Computed values

the study of adsorption in HSE06+D4 (starting from r2SCAN+rVV10's structures) gives the Ir7N2 (0001) surface (P-3m1, No. 164) an adsorption energy of H by HSE06+D4 of -1.43 eV. r2SCAN+rVV10 predicts that the BeGaAsTe (01-15) surface (R3m, No. 160) (remark: may be polar) has a surface energy of 0.94 J/m². r²SCAN predicts that the Zn2TeO5 (0 1 0) surface (Cmcm, No. 63) has a surface energy of 0.66 J/m². r2SCAN+rVV10 gives NaSiO(OH)3 (P213, No. 198) an energy of formation of -1.87 eV per atom.